DFT results

GaN, Pt substitutional on Ga (Pt_{Ga}), charge -1, spin 1, about C3v symmetry, nucleus: Pt with 4 N at 2.09 to 2.18 Å, part of the defect and with the most spin
functional: DD-PBE0 on HSE06 geometries
remark: transition-metal guests' couplings missed their lab check; the orbital term is left out, and may be large
anisotropic ¹⁹⁵Pt hyperfine coupling constant b (A∥ = a + 2b): -83.6 MHz